First-principles data

gas-phase dissociative electron attachment e⁻ + HfCl2(NEt2) → HfCl2⁻ + NEt2 | PBE0-D3(BJ)//ωB97X-D3(BJ) (remark: not checked against measurements) | thermochemical reaction threshold ΔE(0 K): 2.80 eV
SiC (silicon carbide) [#186], shear displacement of 1/3[2-1-10] across the (0001) slip plane, 4H polytype, in the shuffle set, with 10×10²⁰ free holes per cm³ | r²SCAN | Burgers vector magnitude of the slip: 3.078 Å
free pair of neutral lanthanum and hafnium atoms, lowest electronic state found, head-on collision, by centre-of-mass energy | scalar-relativistic r2SCAN (remark: not checked against measurements) | minimum approach distance at an energy of 300 eV: 0.999 Å | minimum approach distance at an energy of 1000 eV: 0.749 Å | minimum approach distance at an energy of 3000 eV: 0.554 Å
Cu [Fm-3m], Mn-H pair (Mn on Cu's site and interstitial H), 108-site supercell, 1.80 Å apart, sharing 3 host neighbours, H beside 3 Cu | r²SCAN (remark: not checked against measurements) | E_bind (> 0 attractive, < 0 repulsive): -0.180 eV
β-Si3N4(0001) with 6.0 NH2 and 6.0 NH per nm², O atom (bonded to C and Hf; one of 4 alike) of intact adsorbed Hf(OEt)4, coverage 0.67 per nm² | HSE06 ΔSCF on r2SCAN+rVV10 geometries (remark: not checked against measurements) | core-level O 1s binding-energy shift (relative to O bonded to C and Hf in gaseous Hf(OEt)4): -1.41 eV
reaction Al(Me-amd)Cl2* → AlCl2* + Me-amd* on Al-terminated RuAl(100), Me-amd: N,N'-dimethylacetamidinate | r2SCAN+rVV10//rev-vdW-DF2 (remark: the same calculation in rev-vdW-DF2 missed its lab check) | forward activation barrier from the adsorbed reactant: 1.76 eV | ETS relative to the gas-phase reactant: -0.71 eV
the aqueous cleavage of the Si-N bond of SiF3-NH2 (a cluster model of silicon nitride) by F⁻, 3 further explicit waters, etchant at 1 mol/L, associative path | ωB97M-V/C-PCM//B3LYP-D4 (remark: this method missed its lab check) | Gibbs energy ΔG of the post-reactive complex relative to the reactants at infinite separation (25 °C): -62.6 kJ/mol
4 ML WSe2 with layer sequence (AbA)(BcB)(CaC)(AbA), sites lettered from the bottom, anions in capitals | rev-vdW-DF2 with spin-orbit coupling (remark: not checked against measurements) | layer 1 contribution to the CBM (layers counted from the bottom): 31 % | layer 2 contribution to the CBM (layers counted from the bottom): 41 % | layer 3 contribution to the CBM (layers counted from the bottom): 22 % | layer 4 contribution to the CBM (layers counted from the bottom): 6 %
free pair of neutral scandium and arsenic atoms, lowest electronic state found, head-on collision, by centre-of-mass energy | scalar-relativistic Hartree-Fock (remark: not checked against measurements) | minimum approach distance at an energy of 1000 eV: 0.534 Å | minimum approach distance at an energy of 3000 eV: 0.3685 Å
adsorbed CH3NC(CH3)NCH2 on Ni/Si-terminated NiSi(111) | detailed balance with unit sticking on optB88-vdW//rev-vdW-DF2 (remark: the same calculation in rev-vdW-DF2 missed its lab check on binding energies) | log10 of the desorption rate constant in s⁻¹ at 200 °C: -14.0 | log10 of the desorption rate constant in s⁻¹ at 300 °C: -8.1 | log10 of the desorption rate constant in s⁻¹ at 400 °C: -4.0
gaseous W(NEtMe)5 | PBE0-D3(BJ) | dipole moment: 1.60 D | highest occupied molecular orbital eigenvalue, ε_HOMO: -3.79 eV | computed ε_LUMO − ε_HOMO: 2.90 eV | zero point energy: 1453.3 kJ/mol | standard molar entropy S°_m(298 K): 794 J/(mol K) | strongest IR band position (harmonic): 1017 cm⁻¹
pristine rutile TiO2(110) after adsorption of 3.5 HBr/nm², removal of one surface atom as H2O(g), 1.15 nm² cell | RPBE//r2SCAN+rVV10 (remark: not checked against measurements; an upper bound; sensitive to the slab's thickness) | E_removal (easiest site found, any ligands from the surface): 1.13 eV